{"compound": "InGaP2", "space_group": "P3m1", "system": "-1% uniaxial strain along [1-100]", "method": "GFN1-xTB (tight binding)", "strain energy [meV per atom]": 0.588, "uniaxial normal stress (compression negative) [GPa]": -0.813}
{"compound": "cristobalite-type BPO4", "space_group": "I-4", "method": "DFT-r2SCAN", "calculated electronic band gap [eV]": 8.26}
{"compound": "Ti2SiGe", "space_group": "C2/m", "method": "DFT-PBEsol", "lowest Γ-point phonon frequency excluding acoustic modes (imaginary reported as negative) [cm^-1]": 44.68}
{"compound": "ZnSnO2", "space_group": "P4mm", "method": "GW (G0W0@PBE)", "calculated electronic band gap [eV]": 2.20}
{"compound": "W3Mo5N8", "space_group": "P-6m2", "system": "-1.5% biaxial strain in the (0001) plane", "method": "DFT-PBEsol", "electronic density of states near the Fermi level (within about 0.4 eV) [states/eV per atom]": 0.384, "strain energy [meV per atom]": 11.50, "mean biaxial stress (tension positive) [GPa]": -12.35}
{"compound": "MgZrO3", "space_group": "Pm-3m", "method": "revPBE", "volume [Å³ per atom]": 13.9}
{"compound": "TaAlCSi", "space_group": "R3m", "method": "DFT-PBE", "enthalpy of formation [eV/atom]": -0.20}
{"compound": "B4N3As", "space_group": "Cm", "method": "PET-OMat-S (machine-learned potential)", "enthalpy of formation [eV/atom]": -0.38}